Simulation summary

## MoO2Cl2(a) → MoOCl2(a) + O(a) on the Mo(110) surface with a preadsorbed oxygen density of 6.2 atoms/nm², 1.12 nm² surface supercell
rev-vdW-DF2 results
remark: this method missed its lab check on clean surfaces' barriers; the layer rearranges into a higher form than its reference, and a lower one may exist
transition-state energy referenced to the vapor-phase reactant: -3.24 eV
transition-state destabilization relative to the clean surface, both energies referenced to the gas (positive = less stable): 1.46 eV

## conversion of surface-bound N2H4 to surface-bound NH2NH and one H adatom on Rh(111) with acac preadsorbed at an areal density of 1.3 nm⁻², 1.57 nm² cell, acac: acetylacetonate
rev-vdW-DF2 results
remark: this method missed its lab check on clean surfaces' barriers; any barrier to entering the layer is left out
transition-state energy referenced to the vapor-phase reactant: -0.84 eV

## dissociation of adsorbed O2 into 2 O adatoms on Ir(111) with CH2CHCH2 preadsorbed at 1.9 nm⁻², 1.03 nm² surface supercell
optB88-vdW//rev-vdW-DF2 results
remark: the same calculation in rev-vdW-DF2 missed its lab check on clean surfaces' barriers; any barrier to entering the layer is left out
transition-state energy referenced to the vapor-phase reactant: -1.72 eV

## reaction Ru(EtCp)(dmpd)* → Ru(cyclo[C(CHCH3)CHCHCHCH])(dmpd)* + H* on Ru(0001) precovered with 7.5 NH per nm², 1.59 nm² cell, dmpd: 2,4-dimethylpentadienyl
optB88-vdW//rev-vdW-DF2 results
remark: the same calculation in rev-vdW-DF2 missed its lab check on clean surfaces' barriers; any barrier to entering the layer is left out
transition-state energy referenced to the vapor-phase reactant: -0.09 eV

## cyclo[CH(SiH3)CHCHCHCH]* → cyclo[CH(SiH2)CHCHCHCH]* + H* on C54-type TiSi2(111) with Si termination
RPBE//rev-vdW-DF2 results
transition-state energy referenced to the vapor-phase reactant: 0.52 eV

## the reaction C6H6* → cyclo[CCHCHCHCHCH]* + H* on Si-terminated Mo3Si(110)
RPBE//rev-vdW-DF2 results
transition-state energy referenced to the vapor-phase reactant: 1.31 eV

## O2_ads → 2 O_ads on MoSi2(112) (tetragonal, Si-terminated, O precoverage 12.1 nm⁻²), 1.24 nm² surface supercell
rev-vdW-DF2 results
remark: this method missed its lab check on clean surfaces' barriers; the layer has a lower arrangement that the search missed; the surface itself rearranges; the layer rearranges into a higher form than its reference, and a lower one may exist; may include a further rebuilding of the surface; the path may rise further; any barrier to entering the layer is left out; only an estimate, as no saddle converged
transition-state energy referenced to the vapor-phase reactant: -2.13 eV